Simulation summary

Compound	Case	Functional	Remark	Result
bare Ir(111)	N atom (in N2; bonded to N) of reacted N2O (split into N2 (on Ir) and O (on Ir)), coverage 0.98 per nm²	r2SCAN+rVV10	other products may be lower	bond length N-N 1.11 Å; height above the adsorbate-free surface's top heavy atom 3.2 Å
beta-Si$_3$N$_4$	N-on-Si antisite ($\mathrm{N_{Si}}$), charge -3, C1 symmetry	r²SCAN	further local modes may be missing	bond length N-N (the shortest at the defect) 1.481 Å; net spin moment 0 μB
(101)-oriented α-cristobalite SiO$_2$ with 4.9 × 10¹⁴ surface Si-CH$_3$ groups/cm²	N atom (in N2O; bonded to N and O) of reacted N2O (turned into CH3N2O (with CH3 from the slab, on Si)), coverage 0.61 per nm²	r2SCAN+rVV10	other products may be lower	bond length N-N 1.20 Å; bond length N-O 1.50 Å; height above the adsorbate-free surface's top heavy atom 0.0 Å
bare (010) surface of NiSi (space group Pnma, b < a and b < c)	N atom (bonded to N and O, and to Si of the surface) of intact adsorbed N2O, coverage 0.89 per nm²	r2SCAN+rVV10	the thin slab distorts; the surface is metastable, as it has a lower form; at best metastable, as a reacted form is lower; a bond of the surface opens	bond length N-N 1.31 Å; bond length N-O 1.46 Å; bond length N-Si (to the surface) 1.86 Å; height above the adsorbate-free surface's top heavy atom 1.3 Å